First-principles data

[AM05] MgZnSn2Se3Te [Cm] (remark: doubtful: the cell and its end members may not have kept one structure): excess enthalpy over a mechanical mixture of Cm Mg2Sn2Se3Te and Cm Zn2Sn2Se3Te = 10.66 meV per atom